DFT results

Calculations on Cu3Au-type PdCu$_{3}$ with DFT (PBEsol) yield a density of states within about 0.4 eV of the Fermi energy of 0.406 states/eV per atom. With DFT (PBEsol), we obtain for the As1 Ga4 In1 Sb4(0 1 0) surface (#8) (thickness t = 8.6 Å) an electron affinity (EA) of 3.96 eV. Calculations on the Ag4 Au1(1 1 0) surface (#139) (thickness t = 6.1 Å) with hybrid DFT (HSE06) (remark: doubtful: it includes the strain energy of another functional's geometry) yield a surface energy of 0.87 J m⁻². Calculations on TaSn2SSe5 (P3m1) with HSE06+D3(BJ) yield a density of states within about 0.4 eV of the Fermi energy of 0.196 states/eV per atom. With r2SCAN0, we obtain for La1 N4 Na2 Re1 (#5) a calculated band-gap energy of 3.56 eV. Calculations on the C1 N1 Ta2(11$\bar{2}$0) surface (#187) (thickness t = 5.9 Å) with MS1 yield an electron work function of 4.32 eV. With r2SCANh, we obtain for stannite Cu$_{2}$HgSiTe$_{4}$ (#121) a calculated widest band gap in the vicinity of the Fermi level of 0.862 eV and a calculated E$_{LUMO}$ − E$_{HOMO}$ of 0.862 eV. With MACE-MPA-0 (machine-learned potential), we obtain for a neutral Zn$_{\mathrm{i}}$ center in S1 Se2 Te3 Zn6 (#8) (24 atoms per supercell, pure elements as reference) a formation energy E$_{f}$ of 1.84 eV. With DFT (r2SCAN), we obtain for Ir5 V1 (#65) an average volume per atom of 14.0 Å3/atom. With r2SCAN+rVV10, we obtain for the B3 V1(0 0 1) surface (#12) (thickness t = 11.0 Å) a surface energy of 3.98 J m⁻². Calculations on a Cs$_{\mathrm{Ba}}$ center in scheelite-type barium tungstate (substituted fraction x = 1/4) with DFT (r2SCAN) yield a net μ$_{spin}$ per cell of 1 μB and a largest local spin magnetic moment μ$_{spin}$ of 0.115 μB. Calculations on a neutral V$_{\mathrm{Sb}}$ center (next to 2 Co) in Au1 Co3 Sb12 (#148) (32 atoms per supercell, pure elements as reference) with DFT (r2SCAN) yield a formation energy E$_{f}$ of 1.92 eV. With DFT (r2SCAN), we obtain for the Al2 Cu1 Ni1(1 1 0) surface (#225) (thickness t = 8.2 Å) an electron work function of 4.76 eV. Calculations on a neutral B interstitial in Rh2Pd (P-3m1) (27-atom cell) with hybrid DFT (HSE06) yield a density of states within about 0.4 eV of the Fermi energy of 1.015 states/eV per atom. With hybrid DFT (HSE06), we obtain for the Ag1 Y4 Zn1(1 1 0) surface (#123) (thickness t = 5.0 Å) (remark: doubtful: it includes the strain energy of another functional's geometry) a surface energy of 0.94 J m⁻². Calculations on a neutral V$_{\mathrm{Ga}}$ center in Bi1 Cs1 Ga1 H1 (#156) (36 atoms per supercell, pure elements as reference) with hybrid DFT (HSE06) (remark: doubtful: it includes the strain energy of another functional's geometry) yield a formation energy E$_{f}$ of 1.67 eV.